According to r²SCAN, ThZr<sub>2</sub>Co<sub>9</sub> intermetallic (R-3m, No. 166) has a formation energy of -0.14 eV per atom.

At the r²SCAN level, G-phase Co<sub>16</sub>Ge<sub>7</sub>Zr<sub>6</sub> shows a formation energy of -0.40 eV per atom.

According to r²SCAN, Ti4AlC3 (P63/mmc) has a formation energy of -0.91 eV per atom.

At the r²SCAN level, AsS<sub>3</sub>Sc<sub>4</sub> (I4/mmm, No. 139) shows a formation energy of -2.00 eV per atom.